crystal  symmetry  system  theory  remark  result
W (110), bare  -  reaction HfCp(NMe2)3 → C11H22HfN3* + H* (by C-H scission; HfCp(NMe2)3 = (cyclopentadienyl)tris(dimethylamido)hafnium) at a full inhibitor layer of butanal (bound by butanal → C4H7O* + ½ H2; 4.0 per nm²), 1.48 nm² of surface per supercell  rev-vdW-DF2//r2SCAN+rVV10  not checked against measurements; a product has no bond to the surface, and might desorb  reaction energy to the adsorbed products, relative to the separated reactants 0.09 eV
4H-SiC  P63mc  N on C's site next to a vacancy of C, in its lowest form at each charge  HSE06 hybrid DFT  not checked against measurements  algebraically smallest eigenvalue of Pij, the elastic dipole tensor, in the +1 charge state with EF at the valence-band edge (positive if the crystal expands) -15.3 eV; middle eigenvalue of the elastic dipole tensor, charge state +1, EF at the valence band maximum (positive for lattice expansion) -14.9 eV; highest elastic dipole principal value for the defect with charge +1, Fermi level at the top of the valence band (expansion positive) 8.6 eV